We ran HSE06 on r²SCAN geometries on an In atom (bonded to 4 O; 3.75 Å from the defect) at interstitial H (charge -1; as H on metal; nearest metals Zn at 1.6 Å, Zn at 1.7 Å, Ga at 2.7 Å, Zn at 3.1 Å and In at 3.1 Å) in amorphous InGaZnO4 with a low mass density of 5.24 g cm⁻³ (remark: such values missed their lab check, which had only other elements; a learned potential made the glass; usually not the lowest form at this charge) and found that its ¹¹⁵In NQCC (C_Q) is 269 MHz.